Calculated properties

[hybrid DFT (HSE06)] CaCuBi (space group P63mc) (remark: doubtful: it includes the strain energy of another functional's geometry): energy relative to the P63/mmc structure = 10.42 meV/atom
[DFT (r2SCAN)] Hf₂SrBaO₆ (space group #123) (remark: doubtful): hole mass (harmonic mean over directions) = 1.250 m_e
[DFT (r2SCAN)] C49 zirconium disilicide: density of states within about 0.2 eV of the Fermi level = 0.234 states/eV per atom
[DFT (r2SCAN)] Mg₂HgS₂Te (space group #156), under uniaxial strain of +1% in the [0001] direction: volume = 27 Å³/atom
[DFT-PBEsol] CdMgH₄F₈ (space group #22): formation energy = -2.1 eV/atom
[EAM (force field)] Pd₃PtFe₄ (space group #123): volume = 13 Å³/atom
[DFT-PBEsol] Na6AsPS8 (space group Pm), +2% uniaxial strain along [001] (remark: doubtful): hole mass (harmonic mean over directions) = 4.282 m_e
[RPA@r2SCAN] CrW₂HfN₂ (space group #99): formation energy = -0.6 eV/atom